tetragonal (P42/nmc) Hf0.5Zr0.5O2 with Ce on 12.5% of the cation sites (clamped to the polar phase's (001) plane at -2% biaxial strain, in its own lowest orientation, one quasi-random Hf14Zr14Ce4O64 cell) was studied in r2SCAN+rVV10 (remark: this method missed its lab check), where its film energy relative to the polar orthorhombic phase (Pca2_1) film equals 16.3 meV per formula unit.
La-substituted polar orthorhombic ZrO2 with La on 6.25% of cation sites and 1.56% of the O sites vacant to compensate it (clamped to the polar phase's (001) plane at -1% biaxial strain, in its own lowest orientation, one quasi-random Zr30La2O63 cell) was studied in DFT-r2SCAN (remark: not checked against measurements), where its film energy relative to the polar orthorhombic phase (Pca2_1) film equals 0.0 meV per formula unit.
antipolar orthorhombic Pbca Hf0.5Zr0.5O2 with a gadolinium cation fraction of 6.25% and a compensating oxygen-vacancy concentration of 1.56% of O sites (clamped to the polar phase's (001) plane at +2% biaxial strain, in its own lowest orientation, one quasi-random Hf15Zr15Gd2O63 cell) was studied in r2SCAN+rVV10 (remark: not checked against measurements), where its film energy relative to the polar orthorhombic phase (Pca2_1) film equals -21.5 meV per formula unit.
monoclinic ZrO2 (P21/c) (clamped to the polar phase's (101) plane at +2% biaxial strain, in its own lowest orientation) was studied in r2SCAN+rVV10 (remark: not checked against measurements), where its film energy relative to the polar orthorhombic phase (Pca2_1) film equals 14.2 meV per formula unit.
Within DFT-r2SCAN, tetragonal (P42/nmc) Hf0.5Zr0.5O2 with uncompensated vacancies on 3.12% of the O sites (clamped to the polar phase's (111) plane at +2% biaxial strain, in its own lowest orientation, one quasi-random Hf16Zr16O62 cell) (remark: the same calculation in r2SCAN+rVV10 missed its lab check; the tetragonal cell is distorted, and is tetragonal only on average) is found to have a film energy relative to the polar orthorhombic phase (Pca2_1) film of 22.0 meV per formula unit.
antipolar orthorhombic (Pbca) ZrO2 with In on 6.25% of the cation sites and compensating vacancies on 1.56% of the O sites (clamped to the polar phase's (001) plane at -2% biaxial strain, in its own lowest orientation, one quasi-random Zr30In2O63 cell) was studied in HSE06 on r2SCAN+rVV10 geometries (remark: not checked against measurements), where its film energy relative to the polar orthorhombic phase (Pca2_1) film equals -32.7 meV per formula unit.
tetragonal (P42/nmc) ZrO2 with Ti on 12.5% of the cation sites (clamped to the polar phase's (111) plane at 0% biaxial strain, in its own lowest orientation, one quasi-random Zr28Ti4O64 cell) was studied in DFT-r2SCAN (remark: the same calculation in r2SCAN+rVV10 missed its lab check), where its film energy relative to the polar orthorhombic phase (Pca2_1) film equals 7.1 meV per formula unit.
Mg-doped monoclinic Hf0.5Zr0.5O2 (P21/c) with Mg on 3.12% of cation sites and charge-compensating vacancies on 1.56% of O sites (clamped to the polar phase's (001) plane at +1% biaxial strain, in its own lowest orientation, one quasi-random Zr16Hf15MgO63 cell) was studied in DFT (LDA) (remark: not checked against measurements), where its film energy relative to the polar orthorhombic phase (Pca2_1) film equals -43.0 meV per formula unit.
polar orthorhombic (Pca21) ZrO2 with Zn on 3.12% of the cation sites and compensating vacancies on 1.56% of the O sites (clamped to the polar phase's (111) plane at 0% biaxial strain, in its own lowest orientation, one quasi-random Zr31ZnO63 cell) was studied in DFT (LDA) (remark: not checked against measurements), where its film energy relative to the polar orthorhombic phase (Pca2_1) film equals 0.0 meV per formula unit.
Gd-substituted polar orthorhombic ZrO2 with Gd on 12.5% of cation sites and 3.12% of the O sites vacant to compensate it (clamped to the polar phase's (001) plane at +2% biaxial strain, in its own lowest orientation, one quasi-random Zr28Gd4O62 cell) was studied in HSE06 on r2SCAN+rVV10 geometries (remark: not checked against measurements; a more distorted form of the stress-free polar phase is lower), where its film energy relative to the polar orthorhombic phase (Pca2_1) film equals -16.8 meV per formula unit.
the P21/c monoclinic phase of Hf0.5Zr0.5O2 with Ti dopants occupying 12.5% of cation sites (clamped to the polar phase's (001) plane at -2% biaxial strain, in its own lowest orientation, one quasi-random Hf14Zr14Ti4O64 cell) was studied in DFT-PBEsol (remark: not checked against measurements), where its film energy relative to the polar orthorhombic phase (Pca2_1) film equals -54.3 meV per formula unit.
t-phase Hf0.5Zr0.5O2 (P42/nmc) with 12.5% Y (cation-site basis) and 3.12% compensating O vacancies (O-site basis) (clamped to the polar phase's (111) plane at +2% biaxial strain, in its own lowest orientation, one quasi-random Hf14Zr14Y4O62 cell) was studied in HSE06 on r2SCAN+rVV10 geometries (remark: the same calculation in r2SCAN+rVV10 missed its lab check; the polar phase is strongly distorted; the tetragonal cell is distorted, and is tetragonal only on average), where its film energy relative to the polar orthorhombic phase (Pca2_1) film equals -20.6 meV per formula unit.
Within DFT-r2SCAN, polar orthorhombic (Pca21) HfO2 (clamped to the polar phase's (101) plane at +3% biaxial strain, in its own lowest orientation) (remark: not checked against measurements) is found to have a film energy relative to the polar orthorhombic phase (Pca2_1) film of 0.0 meV per formula unit.
Within HSE06 on r2SCAN+rVV10 geometries, P42/nmc tetragonal HfO2 containing 6.25% tin on the metal sites (clamped to the polar phase's (001) plane at 0% biaxial strain, in its own lowest orientation, one quasi-random Hf30Sn2O64 cell) (remark: the same calculation in r2SCAN+rVV10 missed its lab check; the tetragonal cell is distorted, and is tetragonal only on average) is found to have a film energy relative to the polar orthorhombic phase (Pca2_1) film of 60.6 meV per formula unit.
Within DFT-r2SCAN, Ba-substituted polar orthorhombic Hf0.5Zr0.5O2 with Ba on 3.12% of cation sites and 1.56% of the O sites vacant to compensate it (clamped to the polar phase's (111) plane at +2% biaxial strain, in its own lowest orientation, one quasi-random Zr16Hf15BaO63 cell) (remark: not checked against measurements) is found to have a film energy relative to the polar orthorhombic phase (Pca2_1) film of 0.0 meV per formula unit.
t-phase HfO2 (P42/nmc) with 6.25% La (cation-site basis) and 1.56% compensating O vacancies (O-site basis) (clamped to the polar phase's (111) plane at +3% biaxial strain, in its own lowest orientation, one quasi-random Hf30La2O63 cell) was studied in r2SCAN+rVV10 (remark: this method missed its lab check; the tetragonal cell is distorted, and is tetragonal only on average), where its film energy relative to the polar orthorhombic phase (Pca2_1) film equals -0.4 meV per formula unit.
Within DFT-PBEsol, t-phase Hf0.5Zr0.5O2 (P42/nmc) with 6.25% Lu (cation-site basis) and 1.56% compensating O vacancies (O-site basis) (clamped to the polar phase's (111) plane at -2% biaxial strain, in its own lowest orientation, one quasi-random Hf15Zr15Lu2O63 cell) (remark: the same calculation in r2SCAN+rVV10 missed its lab check; the tetragonal cell is distorted, and is tetragonal only on average) is found to have a film energy relative to the polar orthorhombic phase (Pca2_1) film of 2.0 meV per formula unit.
tetragonal (P42/nmc) ZrO2 with N on 3.12% of the anion sites and compensating vacancies on 1.56% of the O sites (clamped to the polar phase's (001) plane at +2% biaxial strain, in its own lowest orientation, Zr32O61N2 cell) was studied in DFT-r2SCAN (remark: the same calculation in r2SCAN+rVV10 missed its lab check; the tetragonal cell is distorted, and is tetragonal only on average), where its film energy relative to the polar orthorhombic phase (Pca2_1) film equals -26.9 meV per formula unit.
t-phase Hf0.5Zr0.5O2 (P42/nmc) with 12.5% Gd (cation-site basis) and 3.12% compensating O vacancies (O-site basis) (clamped to the polar phase's (111) plane at 0% biaxial strain, in its own lowest orientation, one quasi-random Hf14Zr14Gd4O62 cell) was studied in DFT-PBEsol (remark: the same calculation in r2SCAN+rVV10 missed its lab check; the tetragonal cell is distorted, and is tetragonal only on average; nearer to cubic than to tetragonal), where its film energy relative to the polar orthorhombic phase (Pca2_1) film equals -20.6 meV per formula unit.
Within DFT-PBEsol, t-phase HfO2 (P42/nmc) with 6.25% Y (cation-site basis) and 1.56% compensating O vacancies (O-site basis) (clamped to the polar phase's (111) plane at 0% biaxial strain, in its own lowest orientation, one quasi-random Hf30Y2O63 cell) (remark: the same calculation in r2SCAN+rVV10 missed its lab check) is found to have a film energy relative to the polar orthorhombic phase (Pca2_1) film of 36.6 meV per formula unit.
Er-doped monoclinic ZrO2 (P21/c) with Er on 6.25% of cation sites and charge-compensating vacancies on 1.56% of O sites (clamped to the polar phase's (111) plane at +2% biaxial strain, in its own lowest orientation, one quasi-random Zr30Er2O63 cell) was studied in HSE06 on r2SCAN+rVV10 geometries (remark: not checked against measurements), where its film energy relative to the polar orthorhombic phase (Pca2_1) film equals -4.8 meV per formula unit.
Within HSE06 on r2SCAN+rVV10 geometries, antipolar Pbca-ZrO2 with 6.25% of the host cations replaced by lanthanum and 6.25% by tantalum (clamped to the polar phase's (001) plane at 0% biaxial strain, in its own lowest orientation, one quasi-random Zr28La2Ta2O64 cell) (remark: not checked against measurements) is found to have a film energy relative to the polar orthorhombic phase (Pca2_1) film of -5.2 meV per formula unit.
Er-substituted polar orthorhombic Hf0.5Zr0.5O2 with Er on 6.25% of cation sites and 1.56% of the O sites vacant to compensate it (clamped to the polar phase's (111) plane at 0% biaxial strain, in its own lowest orientation, one quasi-random Hf15Zr15Er2O63 cell) was studied in r2SCAN+rVV10 (remark: not checked against measurements), where its film energy relative to the polar orthorhombic phase (Pca2_1) film equals 0.0 meV per formula unit.
Be-doped monoclinic Hf0.5Zr0.5O2 (P21/c) with Be on 3.12% of cation sites and charge-compensating vacancies on 1.56% of O sites (clamped to the polar phase's (111) plane at +2% biaxial strain, in its own lowest orientation, one quasi-random Zr16Hf15BeO63 cell) was studied in r2SCAN+rVV10 (remark: not checked against measurements), where its film energy relative to the polar orthorhombic phase (Pca2_1) film equals -24.9 meV per formula unit.
Within DFT-PBEsol, Sr-substituted polar orthorhombic Hf0.5Zr0.5O2 with Sr on 3.12% of cation sites and 1.56% of the O sites vacant to compensate it (clamped to the polar phase's (001) plane at -2% biaxial strain, in its own lowest orientation, one quasi-random Zr16Hf15SrO63 cell) (remark: not checked against measurements) is found to have a film energy relative to the polar orthorhombic phase (Pca2_1) film of -23.2 meV per formula unit.
Within HSE06 on r2SCAN+rVV10 geometries, Nd-substituted polar orthorhombic ZrO2 with Nd on 6.25% of cation sites and 1.56% of the O sites vacant to compensate it (clamped to the polar phase's (111) plane at 0% biaxial strain, in its own lowest orientation, one quasi-random Zr30Nd2O63 cell) (remark: not checked against measurements) is found to have a film energy relative to the polar orthorhombic phase (Pca2_1) film of 0.0 meV per formula unit.
the antipolar o-phase of Hf0.5Zr0.5O2 with space group P 2_1/b 2_1/c 2_1/a (Pbca) (clamped to the polar phase's (011) plane at -1% biaxial strain, in its own lowest orientation, one quasi-random Hf16Zr16O64 cell) was studied in DFT (LDA) (remark: not checked against measurements), where its film energy relative to the polar orthorhombic phase (Pca2_1) film equals -17.3 meV per formula unit.
Y-substituted polar orthorhombic ZrO2 with Y on 12.5% of cation sites and 3.12% of the O sites vacant to compensate it (clamped to the polar phase's (111) plane at 0% biaxial strain, in its own lowest orientation, one quasi-random Zr28Y4O62 cell) was studied in HSE06 on r2SCAN+rVV10 geometries (remark: not checked against measurements; a more distorted form of the stress-free polar phase is lower), where its film energy relative to the polar orthorhombic phase (Pca2_1) film equals 0.0 meV per formula unit.
monoclinic (P21/c) Hf0.5Zr0.5O2 with Ca on 6.25% of the cation sites and compensating vacancies on 3.12% of the O sites (clamped to the polar phase's (111) plane at 0% biaxial strain, in its own lowest orientation, one quasi-random Hf15Zr15Ca2O62 cell) was studied in r2SCAN+rVV10 (remark: not checked against measurements; the monoclinic phase is strongly distorted), where its film energy relative to the polar orthorhombic phase (Pca2_1) film equals 55.1 meV per formula unit.
Within r2SCAN+rVV10, Mg-doped monoclinic ZrO2 (P21/c) with Mg on 6.25% of cation sites and charge-compensating vacancies on 3.12% of O sites (clamped to the polar phase's (001) plane at 0% biaxial strain, in its own lowest orientation, one quasi-random Zr30Mg2O62 cell) (remark: not checked against measurements; the polar phase is strongly distorted) is found to have a film energy relative to the polar orthorhombic phase (Pca2_1) film of -30.8 meV per formula unit.
Within DFT (LDA), polar orthorhombic (Pca21) Hf0.5Zr0.5O2 with Sn on 6.25% of the cation sites (clamped to the polar phase's (111) plane at 0% biaxial strain, in its own lowest orientation, one quasi-random Hf15Zr15Sn2O64 cell) (remark: not checked against measurements) is found to have a film energy relative to the polar orthorhombic phase (Pca2_1) film of 0.0 meV per formula unit.
antipolar orthorhombic (Pbca) HfO2 with Sr on 6.25% of the cation sites and compensating vacancies on 3.12% of the O sites (clamped to the polar phase's (001) plane at 0% biaxial strain, in its own lowest orientation, one quasi-random Hf30Sr2O62 cell) was studied in DFT-r2SCAN (remark: not checked against measurements), where its film energy relative to the polar orthorhombic phase (Pca2_1) film equals -26.7 meV per formula unit.